Simulation summary

- Sr₂PdSnO₆ in P2₁/c, #14: r2SCAN incompressibility 159 GPa